First-principles data

Ti$_{4}$As$_{3}$ (space group I$\bar{4}$3d), Mn-on-Ti substitution (MnTi), on 1 of 16 sublattice sites
functional: HISS
average DOS within approximately ±0.4 eV of the Fermi level: 0.112 states/eV per atom
spin polarization P close to the Fermi level: 29.26 %
total spin moment m$_{s}$ of the cell: 5.109 Bohr magnetons
highest spin moment of any atom: 4.394 Bohr magnetons

HfPTe (space group C2/m)
functional: GAM
average DOS within approximately ±0.4 eV of the Fermi level: 0.154 states/eV per atom

HfRh$_{6}$Ga (space group P4/mmm), neutral O at an interstitial site (O$_\text{i}$), 32-atom supercell
functional: hybrid DFT (HSE06)
average DOS within approximately ±0.4 eV of the Fermi level: 0.433 states/eV per atom

HfTi$_{3}$CrN$_{4}$ (space group Cm)
functional: HSE03
average DOS within approximately ±0.4 eV of the Fermi level: 0.344 states/eV per atom
spin polarization P close to the Fermi level: -20.28 %
highest spin moment of any atom: 2.480 Bohr magnetons

YbNiGa (space group Pnma)
functional: hybrid DFT (HSE06)
average DOS within approximately ±0.4 eV of the Fermi level: 0.547 states/eV per atom

HfCu$_{2}$Al (space group P6$_{3}$/mmc), neutral Cu vacancy (VCu), 32-atom supercell
functional: DFT (PBEsol)
average DOS within approximately ±0.4 eV of the Fermi level: 0.407 states/eV per atom

Fe$_{2}$Al$_{3}$Si (space group Fd$\bar{3}$m), Cu-on-Al substitution (CuAl), on 1 of 12 sublattice sites
functional: DFT (PBEsol)
average DOS within approximately ±0.4 eV of the Fermi level: 0.592 states/eV per atom

Ti3Co4Ag (space group C2/m)
functional: WC
average DOS within approximately ±0.4 eV of the Fermi level: 0.785 states/eV per atom

Ti$_{3}$TaCoAl$_{5}$ (space group P4mm)
functional: DFT (r2SCAN)
average DOS within approximately ±0.4 eV of the Fermi level: 0.647 states/eV per atom

La$_{2}$Ag$_{3}$CuAl$_{4}$ (space group P$\bar{4}$m2), neutral Cu on the Ag site (CuAg) (4-fold site), 40-atom supercell
functional: DFT (r2SCAN)
average DOS within approximately ±0.4 eV of the Fermi level: 0.591 states/eV per atom

Pd$_{5}$HgSe (space group P4/mmm), neutral Hg vacancy (VHg), 28-atom supercell
functional: DFT (r2SCAN)
average DOS within approximately ±0.4 eV of the Fermi level: 0.436 states/eV per atom

tetragonal GeP (space group I4mm)
functional: optB88-vdW
average DOS within approximately ±0.4 eV of the Fermi level: 0.253 states/eV per atom

ordered Sn$_{0.125}$Ge$_{0.875}$ (space group C2/m), neutral Ge vacancy (VGe) (site 2 of 5), 32-atom supercell
functional: OFR2
average DOS within approximately ±0.4 eV of the Fermi level: 0.181 states/eV per atom

Mn$_{5}$Ni (space group P$\bar{6}$2m), Al-on-Ni substitution (AlNi), 25% Al doping
functional: DFT (LDA)
average DOS within approximately ±0.4 eV of the Fermi level: 1.242 states/eV per atom

RuIrO$_{4}$ (space group Cmmm), neutral Ru on the Ir site (RuIr), 24-atom supercell
functional: N12
average DOS within approximately ±0.4 eV of the Fermi level: 0.550 states/eV per atom

MnHfAs2 (space group P-3m1)
functional: DFT (PBEsol)
average DOS within approximately ±0.4 eV of the Fermi level: 0.505 states/eV per atom
spin polarization P close to the Fermi level: -10.81 %
highest spin moment of any atom: 3.168 Bohr magnetons